{"formula": "gaseous MoCl(OMe)", "case": "name: chloro(methoxo)molybdenum", "xc": "ωB97M-V//ωB97X-D3(BJ)", "remark": "not checked against measurements", "vertical ionization energy [eV]": 7.91, "adiabatic ionization energy [eV]": 7.45, "vertical electron affinity [eV]": 0.97, "adiabatic electron affinity [eV]": 1.41, "anion vertical detachment energy [eV]": 1.96}
{"formula": "Cu", "case": "zirconium substitutional", "xc": "r²SCAN", "remark": "the same calculation in PBEsol missed its lab check", "isotropic principal value of the elastic dipole (positive if it expands the crystal) [eV]": 12.1}